VPtSe4 in P2/m | PBE+D3(BJ) | density ρ 7.760 g/cm^3 | average nearest-neighbor distance ⟨d_NN⟩ 2.506 Å | lattice parameter a 5.351 Å | unit-cell parameter b 3.571 Å | length of lattice vector c 6.292 Å | lattice angle β of the conventional cell 90.22 degrees
TaSbO5 in Pm | LDA | density ρ 6.703 g/cm^3 | average nearest-neighbor distance ⟨d_NN⟩ 1.914 Å | lattice parameter a 3.837 Å | unit-cell parameter b 3.814 Å | length of lattice vector c 6.701 Å | lattice angle β of the conventional cell 104.8 degrees
MgZnBr4 in Cmmm | PBE | density ρ 4.104 g/cm^3 | average nearest-neighbor distance ⟨d_NN⟩ 2.600 Å | lattice parameter a 9.239 Å | unit-cell parameter b 9.362 Å | length of lattice vector c 3.829 Å | avg. NN distance at the Br site (3 neighbors) 2.697 Å
Ag2BeSiO4 in Pc | PBEsol | density ρ 5.933 g/cm^3 | average nearest-neighbor distance ⟨d_NN⟩ 1.813 Å | lattice parameter a 5.123 Å | unit-cell parameter b 5.124 Å | length of lattice vector c 8.473 Å | lattice angle β of the conventional cell 127.1 degrees
BiAlPAs in Pmm2 | PBEsol | density ρ 5.235 g/cm^3 | average nearest-neighbor distance ⟨d_NN⟩ 2.499 Å | lattice parameter a 4.044 Å | unit-cell parameter b 4.269 Å | length of lattice vector c 6.280 Å | avg. NN distance at the Bi site (4 neighbors) 2.803 Å
Sn2STe in P4/mmm | r2SCAN | density ρ 5.730 g/cm^3 | average nearest-neighbor distance ⟨d_NN⟩ 3.063 Å | lattice parameter a 4.331 Å | length of lattice vector c 6.134 Å | avg. NN distance at the Sn site (6 neighbors) 3.064 Å
MgZnSe2 in P63mc, P3m1 ordering, 50% unlike pairs | PBE | density ρ 4.079 g/cm^3 | average nearest-neighbor distance ⟨d_NN⟩ 2.509 Å
CoPdSi2 in P4/mmm | PBEsol | density ρ 7.613 g/cm^3 | average nearest-neighbor distance ⟨d_NN⟩ 2.455 Å | lattice parameter a 2.811 Å | length of lattice vector c 6.114 Å | avg. NN distance at the Pd site (14 neighbors) 2.741 Å
Ga2AlP3 in I-4m2 | PBE | density ρ 3.439 g/cm^3 | average nearest-neighbor distance ⟨d_NN⟩ 2.382 Å | lattice parameter a 3.896 Å | length of lattice vector c 16.50 Å | avg. NN distance at the P site (4 neighbors) 2.384 Å
IrAu in Pm-3m | r2SCAN | density ρ 20.24 g/cm^3 | average nearest-neighbor distance ⟨d_NN⟩ 2.747 Å | lattice parameter a 3.172 Å | avg. NN distance at the Au site (8 neighbors) 2.747 Å
NaS in F-43m | PBEsol | density ρ 1.498 g/cm^3 | average nearest-neighbor distance ⟨d_NN⟩ 2.706 Å | lattice parameter a 6.249 Å | shortest interatomic distance involving Na 2.706 Å [observed: NaS (α, Na2O2 type, P-62m): density = 2.01 g/cm³]
CsCl-type MnHg | PBE (remark: not the ground state) | density ρ 11.50 g/cm^3 | average nearest-neighbor distance ⟨d_NN⟩ 2.883 Å | lattice parameter a 3.329 Å | avg. NN distance at the Mn site (12 neighbors) 3.032 Å [observed: a = 3.316 Å (CsCl type)]
BaPbF2I2 in R-3m | PBE | density ρ 5.173 g/cm^3 | average nearest-neighbor distance ⟨d_NN⟩ 3.013 Å | lattice parameter a 4.415 Å | length of lattice vector c 36.30 Å | avg. NN distance at the I site (7 neighbors) 3.722 Å
ScAlN2 in C2 | PBE | density ρ 4.123 g/cm^3 | average nearest-neighbor distance ⟨d_NN⟩ 2.082 Å | lattice parameter a 5.314 Å | unit-cell parameter b 9.119 Å | length of lattice vector c 5.311 Å | lattice angle β of the conventional cell 110.2 degrees
Zr3Ge3N8 in R-3m | r2SCAN | density ρ 5.998 g/cm^3 | average nearest-neighbor distance ⟨d_NN⟩ 1.981 Å | lattice parameter a 6.212 Å | avg. NN distance at the Zr site (6 neighbors) 2.183 Å
BiSbS3 in Cm | PBE+D3(BJ) | density ρ 5.842 g/cm^3 | average nearest-neighbor distance ⟨d_NN⟩ 2.570 Å | lattice parameter a 14.26 Å | unit-cell parameter b 3.850 Å | length of lattice vector c 8.865 Å | lattice angle β of the conventional cell 94.15 degrees